Crystal, System, Method, TS distance between the C and H atoms that become bonded [Å], d(In–C) at the TS (bond cleaved) [Å], d(As–H) at the TS (bond cleaved) [Å], Lower bound on the TS imaginary frequency [cm-1]
otherwise clean (001) surface of InAs in the β2(2×4) structure, "reaction C2H5* + H* → C2H6(g) (recombinative desorption) at a threefold atom at the trench's edge and the dimer atom that it bears (In-C2H5 and As-H), 2.96 nm² cell", r2SCAN+rVV10, 1.66, 2.37, 1.78, 1214